Simulation summary

Q: What does HSE06+D3 give for a two-dimensional structure of Hf3 S4 Se4 Ti1 (space group Cm) (2-layer-thick film)?
A: The mean NN distance is 2.526 angstrom, the geometric thickness (center to center of the outermost atoms) is 9.447 angstrom and the average interlayer spacing is 6.223 angstrom.

Task: estimate the PBEsol result for a (100) thin film of Ni1 Pt2 W1 (approximately 10 Å in thickness, {110}-oriented in the parent tetragonal frame, manganese in place of the outermost nickel).
Answer: mean NN distance 2.659 angstrom, geometric thickness (center to center of the outermost atoms) 7.964 angstrom and d$_{NN}$ between a substituted site and the rest of the film 2.762 angstrom

Q: What does r2SCAN give for a substitutional Si impurity at the B site in B1 La1 S3 (space group C2/m) (1 out of 8)?
A: The substitutional energy is 0.88 eV.

Q: What does PBEsol give for a neutral La-on-Cu antisite (9-fold site) in Cu1 La1 Mg1 (space group P$\bar{6}$2m) (27-atom supercell, referenced to the pure elements)?
A: The E$_f$ is 1.11 eV.

Task: estimate the mBEEF result for Ca1 O6 Pb2 Ru1 (space group P2$_1$/c).
Answer: density of states N(E) averaged over approximately E$_F$ ± 0.4 eV 0.226 states/eV per atom, spin polarization near the Fermi level 63.06 % and maximum local spin moment 1.574 Bohr magnetons

Task: estimate the r2SCAN result for the (100) surface of Ni2Si (space group P4/nmm) (5.1 Å film).
Answer: vacuum work function 4.71 eV
As measured, Ni2Si (Pnma) has a work function of 4.94 eV.

Task: estimate the v2-sregTM result for the Au2 Cu1(001) surface (space group I4/mmm) (21.9 Å thick film).
Answer: vacuum work function 4.93 eV

Q: What does PBEsol give for the Mo1 Ta3 W2(110) surface (space group P4/mmm) (6.8 Å thick film)?
A: The surface energy per unit area is 3.18 J/m².

Task: estimate the PBEsol result for Au3 Mn1 Ti4 (space group P4/mmm) (remark: doubtful).
Answer: maximum local spin moment 0.485 Bohr magnetons

Task: estimate the r2SCAN result for a neutral C monovacancy (next to 6 Mo) in C2 Cr1 Mo3 N2 (space group P3m1) (32-atom supercell).
Answer: density of states N(E) averaged over approximately E$_F$ ± 0.4 eV 0.432 states/eV per atom

Q: What does optPBE-vdW give for a substitutional S impurity at the N site (site 2 of 2) in As2 Ga7 N2 P3 (space group P1) (1 out of 4) (remark: doubtful)?
A: The substitutional energy is -0.85 eV.

Q: What does BEEF-vdW give for the Bi2 Ca2 S1 Sr2(100) surface (space group I4/mmm) (7.8 Å thick film) (remark: doubtful: it includes the strain energy of another functional's geometry)?
A: The surface energy per unit area is 0.67 J/m².

Q: What does MACE-MPA-0 (machine-learned potential) give for In substituting for Pt in Li2PtH6 (space group Fm-3m) (1 in 8)?
A: The substitutional energy is 4.90 eV.

Task: estimate the PBEsol result for Hf substituting for Ca (7-fold site) in CaGe2 (space group P-3m1) (1 in 12).
Answer: density of states N(E) averaged over approximately E$_F$ ± 0.4 eV 0.296 states/eV per atom

Task: estimate the PBEsol result for the Mg1 Ni1 O3(0001) surface (space group R$\bar{3}$) (13.5 Å thick film).
Answer: surface energy per unit area 0.85 J/m²

Task: estimate the PBEsol result for a substitutional In impurity at the Zn site in Eu1 Sb2 Zn2 (space group P$\bar{3}$m1) (biaxially strained by -2% in the ordered crystal's own (0001) plane, 1 out of 12).
Answer: cell length a 4.388 angstrom, cell length c 7.438 angstrom, ⟨d⟩ from the doped site to its 4 NNs 2.820 angstrom and relative variation of the volume per atom 0.608 %

Q: What does r2SCAN+rVV10 give for the Al2 Ti1(100) surface (space group Pmmn) (4.6 Å thick film)?
A: The density of states N(E) averaged over approximately E$_F$ ± 0.2 eV is 1.061 states/eV per atom.

Task: estimate the HSEsol+SOC result for the (100) surface of PbCdSnTe3 (space group Imm2) (8.8 Å film).
Answer: theoretical E$_g$ (direct) 1.114 eV

Task: estimate the r2SCAN+rVV10 result for a substitutional Co impurity at the Cu site (6-fold site) in Cu4 Ga1 P10 (space group R3m) (1 out of 8).
Answer: density of states N(E) averaged over approximately E$_F$ ± 0.4 eV 0.261 states/eV per atom, spin polarization near the Fermi level 0.91 %, total spin moment per cell 2.82 Bohr magnetons and maximum local spin moment 2.137 Bohr magnetons

Task: estimate the WC result for a substitutional Rh impurity at the Nb site in Nb3 Se4 (space group P6$_3$/m) (doped with 16.7% rhodium).
Answer: density of states N(E) averaged over approximately E$_F$ ± 0.4 eV 0.515 states/eV per atom

Q: What does optB88-vdW give for a (001) thin film of Au1 Bi1 (t ≈ 12 Å, outermost Au atoms replaced with Ag)?
A: The density of states N(E) averaged over approximately E$_F$ ± 0.2 eV is 0.442 states/eV per atom.

Q: What does MACE-MPA-0 (machine-learned potential) give for Al5 Ca4 Ga1 Pt8 Si2 (space group Cmm2) (long dopant–dopant distance)?
A: The E$_{int}$ of the pair (< 0 for attraction) is -0.002 eV.

Q: What does r2SCAN give for a substitutional Pb impurity at the In site in B1 Hf4 In2 N1 (space group P$\bar{3}$m1) (1 out of 8)?
A: The density of states N(E) averaged over approximately E$_F$ ± 0.4 eV is 0.349 states/eV per atom.

Q: What does MACE-MPA-0 (machine-learned potential) give for Bi substituting for Zr (8-fold site) in Mn5Si3-type Zr5Si3 (space group P63/mcm) (1 in 20)?
A: The substitutional energy is 2.56 eV.